First-principles data

formula & symmetry & case & theory & remark & result \\
\hline
the gas-phase dissociative ionization e⁻ + YCl3(OH2) → YCl3⁺ + H2O + 2 e⁻ & - & - & CCSD(T)//ωB97X-D3(BJ) & not checked against measurements & thermochemical threshold energy at 0 K 11.92 eV \\
gaseous InMe2(NEt2)⁺ & - & doublet, cation of: (diethylamido)dimethylindium & ωB97X-D3(BJ) & - & In-C distance (center to ligand) 2.104 Å; In-N distance 2.261 Å; C-In-C angle 152 degrees; C-In-N angle 104 degrees \\
H_i defect in amorphous In-Ga-Zn oxide, cation ratio In:Ga:Zn = 1:4:1 & - & mean across sites, EF at CBM, reservoir ½H₂ & HSE06 hybrid DFT & a learned potential made the glass; not checked against measurements; some of its traps are shallow in r2SCAN, and may ionise in a larger cell & formation energy (charge -1) 0.39 eV \\
OH-terminated amorphous SiO₂ (4.1 OH nm⁻²) & - & tetrakis(dimethylamido)hafnium adsorbed on a full inhibitor layer of pivalic acid (bound by tBuCOOH + OH* → C5H9O2* + H2O; 2.8 per nm²), less one molecule per cell,, cell footprint 1.45 nm² & r2SCAN+rVV10 & not checked against measurements; one patch of a glass that a learned potential made; the slab has a lower form & molecular adsorption energy (negative if bound) -0.95 eV \\
hexagonal boron nitride & - & oxygen incorporated on the nitrogen sublattice, at the measured lattice, charge 0, spin 1/2, about Cs symmetry, nucleus: N with 3 B at 1.44 Å, 3.16 Å from the atom with the most spin & r2SCAN on HSE06 geometries & - & quadrupole coupling eQVzz/h of ¹⁴N -0.15 MHz; net spin on the atom (in its Voronoi cell) 0.043 electrons \\
O adatom on Os₂Al₃-type Ru₂Al₃(110), one per surface cell & - & simulation cell covering 155 Å² of surface & r2SCAN meta-GGA & - & mean Al-O bond length between added atoms and the substrate 1.78 Å; mean Ru-O bond length between added atoms and the substrate 2.14 Å \\
the second transition state in the aqueous cleavage of the B-O bond of B(OH)2-OSi(OH)3 (a cluster model of borosilicate glass) by HCl & - & 3 further explicit waters, etchant at 1 mol/L, its parts already together, associative path; at this point: H transfer & ωB97M-V/SMD//B3LYP-D4 & - & B-O Wiberg bond order (bond to the leaving group) 0.64; intrinsic atomic orbital charge on the central B 0.75 e; intrinsic atomic orbital charge on the leaving O -0.79 e \\
the reaction CH3C* → CH3* + C* on N-terminated ε-TaN(10-11) & - & - & harmonic transition-state theory on optB88-vdW//rev-vdW-DF2 & the same calculation in rev-vdW-DF2 missed its lab check on barriers & log10 of the forward rate constant in s⁻¹ (200 °C) -4.9; log10 of the forward rate constant in s⁻¹ (300 °C) -1.8; log10 of the forward rate constant in s⁻¹ (400 °C) 0.4; log10 of the backward rate constant in s⁻¹ (300 °C, per site at unit coverages) 2.2 \\
amorphous HfO2 with 6.7 OH per nm² & - & N atom (bonded to 2 H and C, and to Hf of the surface) of intact adsorbed BuNH2, coverage 0.84 per nm² & r2SCAN ΔSCF on r2SCAN+rVV10 geometries & its lab check passed, but had no case like this; one small patch, and a learned potential made the glass & core-level N 1s binding energy (from the vacuum level of the adsorbate-free surface, calibrated to one measured line) 404.51 eV \\
ruthenium complex Ru(cyclo-CCHCHCHCH)(C₂H₅)(CO)₂ adsorbed on the (101̄5) face of Ru & - & - & r2SCAN+rVV10//rev-vdW-DF2 & the same calculation in rev-vdW-DF2 missed its lab check & formation energy (against Ru(s), CH4(g), H2O(g) and H2(g)) 7.49 eV \\
organosilicate glass (SiCOH) with one methyl group to three Si (modelled as Si30C10O55H30) & - & reaction Si-O + HCl → Si-Cl + H-O of one molecule with one Si-O bond, at one 1.62 Å bond picked as typical, with the attacked Si bonded to 4 O, and the leaving O to 2 Si at an angle of 132° to the bond, before the molecule comes & r2SCAN+rVV10 & the glass is a bond-switching model & Bader charge of the attacked Si 3.27 e; Bader charge of the leaving O -1.63 e \\
zinc-blende gallium monoarsenide & - & chromium incorporated on the gallium sublattice, spin-polarized, total moment 3 μB at charge state 0 and 4 μB at charge state -1 & HSE06 hybrid DFT & such barriers missed their lab check, and real ones can be far lower & Marcus capture barrier (electron capture at charge 0) 0.60 eV; Marcus capture barrier (hole capture at charge -1) 0.38 eV \\
an O vacancy near the interface of amorphous HfO2 on amorphous InGaZn4O7 & - & 0.6 Å into the amorphous InGaZn4O7 from interface 1, total charge 0, reaction: the O vacancy + H2 → 2 H on its cations & RPBE & one path at one site in one model; the H2 is bound to the site; the products have a lower arrangement; not checked against measurements & energy of the final state relative to the neutral site alone and H2 in the gas 0.53 eV \\
F_Si defect 5.1 Å beneath the Si/Ti-terminated (0001) surface of Ti₅Si₃ & - & fluorine relaxes away from the ideal site & rev-vdW-DF2 & run without spin, though it may be magnetic & height of F above the clean surface's top atoms -5.66 Å; displacement of F from the lattice site 0.94 Å; distance from F to the nearest Ti 2.08 Å; Bader charge of F -0.87 e; largest displacement of a host atom 0.15 Å \\
clean RuAl(110) & - & surface Al atom (bonded to 6 Ru and 4 Al, and to C of the adsorbate; level with the adsorbate-free surface's top heavy atom) beside reacted ZnMe2 (split into CH3Zn (on Ru) and CH3 (on Al and Ru)), coverage = 1.00/nm2 & RPBE ΔSCF on r2SCAN+rVV10 geometries & its lab check passed, but had no case like this; its calibration, in a metal, may not carry over; other products may be lower & core-level Al 2p3/2 binding energy (from the Fermi level, calibrated to one measured line) 72.37 eV \\
Ge & Fd-3m & recoiling Ge atom, bonded to 4 Ge, 144-atom cell at 0 K, kicked about 3° off [111], 3° from pointing at a bonded neighbour, on a line that passes 0.1 Å from the Ge atom 2.5 Å ahead, one trajectory after a recoil of 11.9 eV & r2SCAN meta-GGA & not checked against measurements & energy stored in the relaxed damage 6.00 eV \\
bare Cu(111) & - & reaction Zr(NMe2)4 → C8H23N4Zr* + H* (by C-H scission; Zr(NMe2)4 = tetrakis(dimethylamido)zirconium), 0.88 nm² cell & r2SCAN+rVV10 & crowded by its periodic images & Bader charge of the reacting Cu atom at the transition state 0.06 e; Bader charge of the reacting C atom at the transition state 0.57 e; Bader charge of the reacting H atom at the transition state -0.22 e \\
gaseous C5F10O & - & name: perfluoro(3-methyl-2-butanone) & ωB97X-D3(BJ) & - & shortest C-F bond length 1.329 Å; longest C-F bond length 1.368 Å; shortest C-C bond length 1.551 Å; longest C-C bond length 1.561 Å; C-O bond length 1.193 Å \\
gaseous Zr(NMe2)(OH)3 & - & name: (dimethylamido)trihydroxozirconium & PBE0-D3(BJ)//ωB97X-D3(BJ) & not checked against measurements & vertical ionization energy 7.88 eV; adiabatic ionization energy 7.22 eV \\
OH-terminated amorphous Ta₂O₅ (4.7 OH nm⁻²) & - & reaction RuCpEt(CO)2 → Ru(C5H5)Et(CO)* + CO (RuCpEt(CO)2 = dicarbonyl(cyclopentadienyl)(ethyl)ruthenium), cell footprint 1.27 nm² & optB88-vdW//r2SCAN+rVV10 & r2SCAN+rVV10 missed its lab check on barriers; one patch of a glass that a learned potential made; the saddle may be that of another motion; the slab has a lower form & activation barrier (from the adsorbed state) 2.17 eV; transition-state energy (relative to the separated reactants) 0.86 eV \\
gas-phase reaction W(OtBu)6 + NH3 → W(NH2)(OtBu)5 + tBuOH & - & - & PBE0-D3(BJ) & - & magnitude of the transition state's imaginary frequency 115 cm-1; N-H distance in the transition state (breaking bond) 1.101 Å; W-O distance in the transition state (breaking bond) 2.461 Å; O-H distance in the transition state (forming bond) 1.361 Å; W-N distance in the transition state (forming bond) 2.214 Å \\
W(110)/m-HfO₂(010)/W(110) stack with 5.6 extra O atoms per nm² & - & O atom (bonded to 2 Hf at 1.99 Å with an angle of 109°; 2.0 Å from the defect's centre; 1.8 Å into the monoclinic HfO2(010) from the electrode's outer plane) at a W vacancy (in the electrode's outer plane) in a stack & r2SCAN ΔSCF & atoms' shifts narrowly missed their lab check; one small model of the interface; the oxide's binding energies are probably too high & core-level O 1s binding energy (from the Fermi level, calibrated to one measured line) 530.21 eV \\
gaseous Mo(OH)3 & - & name: trihydroxomolybdenum & ωB97M-V//ωB97X-D3(BJ) & a ground state's spin is unsure & change in the cation's energy on relaxing from the neutral's geometry -0.88 eV \\
cleavage of the Ge–O bond by H₂O₂ (O–O bond retained) in water for the Ge(OH)₃-OGe(OH)₃ cluster model of GeO₂ & - & microsolvated by 3 extra waters, 1 mol/L etchant, associative route & ωB97M-V/SMD//B3LYP-D4 & this method missed its lab check & Gibbs energy barrier at 25 °C (largest rise from the reactants or any minimum reached first) 47.1 kJ/mol; log10 of the Eyring rate per bond in s⁻¹ (25 °C, 1 mol/L of etchant) 4.5; log10 of the second-order Eyring rate constant per bond in L mol⁻¹ s⁻¹ (25 °C, dilute limit) 4.5 \\
the reaction PF* → F* + P* on Si-terminated CoSi2(111) & - & - & harmonic transition-state theory on RPBE//rev-vdW-DF2 & - & log10 of the forward rate constant in s⁻¹ (200 °C) 8.4; log10 of the forward rate constant in s⁻¹ (300 °C) 9.1; log10 of the forward rate constant in s⁻¹ (400 °C) 9.7; log10 of the backward rate constant in s⁻¹ (300 °C, per site at unit coverages) 3.6 \\
O-deficient site (V_O) with added F close to the a-HfO₂/a-In₃GaZn₂O₈ interface & - & 0.0 Å into the a-HfO₂ from interface 2 & HSE06 hybrid DFT & one site in one model; shallow levels aren't counted & stable charge across the gap of amorphous In3GaZn2O8 1 e \\
the reaction Ti(N(CH3)2)2CpN* → Ti(N(CH3)2)2(Cp)* + N* on N/Ti-terminated TiN(100) & - & - & harmonic transition-state theory on r2SCAN+rVV10//rev-vdW-DF2 & the same calculation in rev-vdW-DF2 missed its lab check on barriers; a much lower path may exist; DFT didn't follow the whole path & log10 of the forward rate constant in s⁻¹ (200 °C) -15.4; log10 of the forward rate constant in s⁻¹ (300 °C) -10.5; log10 of the forward rate constant in s⁻¹ (400 °C) -7.1; log10 of the backward rate constant in s⁻¹ (300 °C, per site at unit coverages) 4.7 \\
elemental silicon-I & - & carbon in an interstitial position neighboring substitutional platinum, charge +1, Cs symmetry, local vibrational mode: the highest of 2 & RPBE at r2SCAN's lattice & - & harmonic wavenumber (64-site cell, one k-point) 983 cm-1 \\
solid Nb(C5H4tBu)2Cl2 & - & molecular crystal, space group P212121, 4 formula units per primitive cell & rev-vdW-DF2 & - & mean Nb-Cl bond length 2.481 Å; mean Nb-C bond length 2.423 Å; shortest intermolecular Cl-H contact 2.50 Å; shortest intermolecular C-H contact 2.67 Å; shortest intermolecular H-H contact 2.10 Å \\
4H-carborundum & - & iron in an interstitial position, total magnetic moment 0 μB for q = +2 and 1 μB for q = +1, metastable configuration at q = +1 & DD-r2SCAN & a lower electronic state was found; such values missed their lab check & relaxation energy (charge +2, from the geometry of charge +1) 0.44 eV; Huang Rhys factor (charge +2, from the geometry of charge +1) 6.2; effective phonon energy (charge +2, along the +2/+1 configuration coordinate) 64 meV; relaxation energy (charge +1, from the geometry of charge +2) 0.41 eV; Huang Rhys factor (charge +1, from the geometry of charge +2) 6.0; effective phonon energy (charge +1, along the +2/+1 configuration coordinate) 61 meV \\
NaCl-type MgO–BeO superlattice with (001) orientation & - & 3 and 1 cation planes in turn, stress-free, space group Pmc21, pseudocubic axes a ≤ b, single domain at 0 K and fixed strain & DFT-LDA & not checked against measurements; functionals disagree over twofold along one direction; functionals give different space groups; r2SCAN+rVV10 misses the rise in permittivity seen in real (Be,Mg)O films & lowest principal static permittivity 9.74; middle principal static permittivity 9.93; highest principal static permittivity 34.6 \\
hexagonal lanthanum sesquioxide & P3̄m1 & migration of the N(O)–V(O) pair, path: the lowest for long-range travel within one plane, charge -1 & r2SCAN meta-GGA & a rival form or path lies close; not checked against measurements & migration volume (positive if pressure raises the barrier) 3.8 Å³; slope of the migration barrier with tensile biaxial strain in the (001) plane 25 meV/%; slope of the migration barrier with tensile strain under uniaxial stress along [100] (minimum over orientations) -3 meV/%; slope of the migration barrier with tensile strain under uniaxial stress along [100] (maximum over orientations) 16 meV/% \\